DFT results

Within r²SCAN+rVV10, bis(ethylcyclopentadienyl)ruthenium adsorbed on a full inhibitor layer of p-toluidine (bound by toluidine → C7H8N* + ½ H2; 1.9 per nm²), less one molecule per cell, on bare Ru(0001) (1.57 nm² cell) (remark: not checked against measurements) is found to have an E_ads of the molecule (negative = bound) of -2.36 eV.
The reaction O-H* + Ru(tmm)(CO)3 → O-Ru(CO)3(tmm·H)* (Ru(tmm)(CO)3 = tricarbonyl(trimethylenemethane)ruthenium) at a full inhibitor layer of (dimethylamino)trimethylsilane (bound by SiMe3(NMe2) → SiC3H9* + C2H6N*; 0.7 per nm²) on dried amorphous SiO2, with strained, exposed Si and 1.4 free OH per nm² (1.45 nm² cell, gas at 10 Pa) was studied in transition-state theory on r²SCAN+rVV10 (remark: not checked against measurements; one patch of a glass that a learned potential made; the slab has a lower form; with estimated vibrations), where its Arrhenius activation energy of the reaction from the adsorbed state at 250 °C equals 1.14 eV, its log₁₀ of the Arrhenius prefactor for the surface reaction starting from the adsorbed state, in s⁻¹, at 250 °C equals 12.7, its decadic logarithm of the rate coefficient in s⁻¹ for reaction out of the adsorbed state at 250 °C equals 1.7, its base-10 logarithm of the reverse rate coefficient in s⁻¹ at 250 °C equals 1.7 and its log10 of the gross forward rate per site in s⁻¹ at 250 °C, not corrected for the reverse reaction equals -5.6.
The reaction C3H3N2* + H* → imidazole at a full inhibitor layer of imidazole (bound by imidazole + OH* → C3H3N2* + H2O; 3.3 per nm²) on amorphous HfO2 with 6.7 OH per nm² (1.19 nm² cell) was studied in rev-vdW-DF2//r²SCAN+rVV10 (remark: r2SCAN+rVV10 missed its lab check on layers' densities and losses; one patch of a glass that a learned potential made; other bonds change too), where its reaction energy to the adsorbed products equals -0.28 eV, its energy change of reaction, with the gaseous product released from the surface equals 1.62 eV and its gaseous product desorption energy equals 1.90 eV.
The reaction N-H* + Ru(PhEt)(Et-chd) → N-Ru(Et-chd)(PhEt·H)* (Ru(PhEt)(Et-chd) = (1-ethyl-1,4-cyclohexadiene)(ethylbenzene)ruthenium) on amorphous Si2N2O with surface coverages of 1.7 nm⁻² for NH2, 3.4 nm⁻² for OH and 3.4 nm⁻² for NH (1.18 nm² cell, gas at 10 Pa) was studied in transition-state theory on r²SCAN+rVV10 (remark: this method missed its lab check on sticking probabilities; a lower path may exist; crowded by its periodic images; its edge-sharing tetrahedra may be unusually reactive; one patch of a glass that a learned potential made; the slab has a lower form; with estimated vibrations), where its log₁₀ of the Arrhenius prefactor for the surface reaction starting from the adsorbed state, in s⁻¹, at 250 °C equals 12.1 and its decadic logarithm of the rate coefficient in s⁻¹ for reaction out of the adsorbed state at 250 °C equals -6.8.
The reaction MoOCl3* + H2 → MoHOCl2* + HCl on amorphous Ta2O5 with 4.7 OH/nm², functionalized by O-H* + MoOCl4 → O-MoOCl3* + HCl (1.27 nm² cell, gas at 10 Pa) was studied in transition-state theory on HSE06-D3(BJ)//r²SCAN+rVV10 (remark: not checked against measurements; one patch of a glass that a learned potential made; the precursor's own reaction is doubtful; the slab has a lower form), where its E_a for desorption of the gaseous product (Arrhenius, 250 °C) equals 0.38 eV and its log10 of the first-order rate constant for desorption of the gaseous product in s⁻¹ at 250 °C equals 11.1.
MoCl5 adsorbed on a full inhibitor layer of butylsilane (bound by SiH3(nBu) → SiC4H11* + ½ H2; 5.6 per nm²) on bare TiN(100) (1.78 nm² cell) was studied in transition-state theory on r²SCAN+rVV10 (remark: not checked against measurements; with estimated vibrations), where its log10(ν_des / s⁻¹) for desorption of the intact molecule at 400 °C equals 16.8.
Within transition-state theory on rev-vdW-DF2//r²SCAN+rVV10, the reaction [C6H5N]H* + Ta(NMe2)5 → [C6H5N]Ta(NMe2)4* + HNMe2 (Ta(NMe2)5 = pentakis(dimethylamido)tantalum) at a full inhibitor layer of aniline (bound by aniline → C6H6N* + ½ H2; 5.4 per nm²) on clean Cu(111) surface (1.48 nm² cell, gas at 10 Pa) (remark: not checked against measurements; a lower path may exist; an inhibitor lifts off the surface, over an unknown barrier; from a constrained structure, not a true saddle; includes a rearrangement of the surface; its electronic state is in doubt; with estimated vibrations) is found to have a decadic logarithm of the rate coefficient in s⁻¹ for reaction out of the adsorbed state at 250 °C of -64.5.
The reaction butanal → C4H7O* + H* (by C-H scission, with the H going to the surface's N) on bare cubic TaN(100), distorted (1.54 nm² cell) was studied in optB88-vdW//r²SCAN+rVV10 (remark: not checked against measurements; its electronic state is in doubt; the ideal slab's distortion is peculiar to this cell), where its ΔE_r for forming the adsorbed products from the non-interacting reactants equals -1.54 eV.
Within transition-state theory on r²SCAN+rVV10, tetrakis(ethylmethylamido)hafnium adsorbed on a full inhibitor layer of aniline (bound by aniline → C6H6N* + ½ H2; 2.7 per nm²) on bare W(110) (1.48 nm² cell) (remark: not checked against measurements; with estimated vibrations) is found to have an Arrhenius E_a for molecular desorption at 250 °C of 0.92 eV, a log10(ν_des / s⁻¹) for desorption of the intact molecule at 250 °C of 20.4, a base-10 logarithm of the rate constant for desorption of the intact molecule in s⁻¹ at 150 °C of 9.4, a base-10 logarithm of the rate constant for desorption of the intact molecule in s⁻¹ at 250 °C of 11.6 and a base-10 logarithm of the rate constant for desorption of the intact molecule in s⁻¹ at 350 °C of 13.0.
The reaction [C6H6N]* + Ru(tmm)(CO)3 → [C6H6N]Ru(tmm)(CO)2* + CO (Ru(tmm)(CO)3 = tricarbonyl(trimethylenemethane)ruthenium) at a full inhibitor layer of aniline (bound by aniline → C6H6N* + H*; 2.7 per nm²) on clean a-Al2O3 surface (1.11 nm² cell) was studied in optB88-vdW//r²SCAN+rVV10 (remark: not checked against measurements; an unconfirmed saddle; one patch of a glass that a learned potential made), where its transition-state energy relative to the separated reactants equals 0.94 eV and its activation barrier relative to the adsorbed state equals 2.17 eV.
Within transition-state theory on rev-vdW-DF2//r²SCAN+rVV10, bis(ethylcyclopentadienyl)ruthenium adsorbed on a full inhibitor layer of (dimethylamino)trimethylsilane (bound by SiMe3(NMe2) + H* → SiC3H9* + C2H7N; 3.3 per nm²) on Si0.5Ge0.5(100), with OH on each dimer's Si and H on its Ge, on alternate sides of the row (1.22 nm² cell, gas at 10 Pa) (remark: not checked against measurements; one random arrangement of the alloy; with estimated vibrations) is found to have a base-10 logarithm of the equilibrium fractional coverage of the intact adsorbate at 250 °C, without reactions of -10.5.
MoCl5 adsorbed on a full inhibitor layer of CF3C2H4SH (bound by CF3C2H4SH → C3H4SF3* + ½ H2; 5.9 per nm²) on clean Mo(110) surface (1.54 nm² cell, gas at 10 Pa) was studied in transition-state theory on rev-vdW-DF2//r²SCAN+rVV10 (remark: not checked against measurements; with estimated vibrations), where its base-10 logarithm of the equilibrium fractional coverage of the intact adsorbate at 400 °C, without reactions equals -11.0.
The reaction Ru(tmm)(CO)3 → Ru(tmm)(CO)2* + CO (Ru(tmm)(CO)3 = tricarbonyl(trimethylenemethane)ruthenium) at a full inhibitor layer of octylphosphonic acid (bound by OctPO3H2 + NH2* → PC8H18O3* + NH3; 4.3 per nm²), less one molecule per cell, on amorphous Si3N4, surface groups: 4.3 NH2/nm² + 4.3 NH/nm² (1.16 nm² cell, gas at 10 Pa) was studied in transition-state theory on r²SCAN+rVV10 (remark: not checked against measurements; a lower path may exist; a structure isn't fully relaxed; energies may be too low, as the slab itself rearranged; from a constrained structure, not a true saddle; its edge-sharing tetrahedra may be unusually reactive; one patch of a glass that a learned potential made; the final products' energy is unknown; the reference layer relaxed to a lower form; the slab has a lower form; with estimated vibrations), where its log10 of the net turnover frequency in s⁻¹ at 150 °C, neglecting competing reactions equals -74.1, its log10 of the net turnover frequency in s⁻¹ at 250 °C, neglecting competing reactions equals -60.0 and its log10 of the net turnover frequency in s⁻¹ at 350 °C, neglecting competing reactions equals -50.3.
The initial uptake of MoCl5 with no inhibitor on bare Mo(110) versus α-cristobalite SiO2(101) with 4.9 single silanols per nm² (precursor at 10 Pa) was studied in transition-state theory on optB88-vdW//r²SCAN+rVV10 (no better than guessing on published processes) (remark: r2SCAN+rVV10 missed its lab check on sticking probabilities; first steps on ideal surfaces, not a film's selectivity; this approach missed its lab check on selectivity; uptake on Mo(110) may be too high; uptake on hydroxylated cristobalite may be too low), where its common logarithm of the uptake-rate ratio Mo(110)/hydroxylated cristobalite at 250 °C equals 1.6, its common logarithm of the uptake-rate ratio Mo(110)/hydroxylated cristobalite at 400 °C equals 2.6 and its common logarithm of the uptake-rate ratio Mo(110)/hydroxylated cristobalite at 550 °C equals 3.1.
Within transition-state theory on r²SCAN+rVV10 (no better than guessing on published processes), the initial uptake of MoOCl4 with no inhibitor on TiN(111), with a full layer of F in the places of the next N versus amorphous SiO2 with 4.1 OH per nm² (precursor at 10 Pa) (remark: this method missed its lab check on sticking probabilities; first steps on ideal surfaces, not a film's selectivity; one patch of a glass that a learned potential made; the slab has a lower form; this approach missed its lab check on selectivity) is found to have a log10 of the uptake rate on F-covered TiN over that on SiO2 (250 °C) of 1.2, a log10 of the uptake rate on F-covered TiN over that on SiO2 (400 °C) of 1.8 and a log10 of the uptake rate on F-covered TiN over that on SiO2 (550 °C) of 1.6.
The reaction C6H11* + H2 → C6H12 + H* at a full inhibitor layer of 3-hexyne (bound by hexyne + H* → C6H11*; 2.7 per nm²) on W native oxide, modeled as a-WO3 with 4.1 OH/nm² (1.46 nm² cell, gas at 10 Pa) was studied in transition-state theory on rev-vdW-DF2//r²SCAN+rVV10 (remark: r2SCAN+rVV10 missed its lab check on layers' densities and losses; an approximate top, which may be no true saddle; one patch of a glass that a learned potential made; with estimated vibrations), where its decadic logarithm of the rate coefficient in s⁻¹ for reaction out of the adsorbed state at 250 °C equals -13.4.
The reaction C4H7O* + H2O → butanal + OH* at a full inhibitor layer of butanal (bound by butanal → C4H7O* + ½ H2; 6.1 per nm²) on clean Co(0001) surface (1.47 nm² cell, gas at 10 Pa) was studied in transition-state theory on optB88-vdW//r²SCAN+rVV10 (remark: r2SCAN+rVV10 missed its lab check on layers' densities and losses; a higher saddle may lie on the way; other bonds change too), where its log10 of the net turnover frequency in s⁻¹ at 150 °C, neglecting competing reactions equals -14.5, its log10 of the net turnover frequency in s⁻¹ at 250 °C, neglecting competing reactions equals -11.6, its log10 of the net turnover frequency in s⁻¹ at 350 °C, neglecting competing reactions equals -9.7 and its log10 of the net turnover frequency in s⁻¹ at 450 °C, neglecting competing reactions equals -8.2.
Within RPBE//r²SCAN+rVV10, bis(cyclopentadienyl)ruthenium adsorbed on clean TiC(100) (1.21 nm² cell) (remark: not checked against measurements) is found to have an E_ads of the molecule (negative = bound) of 0.28 eV.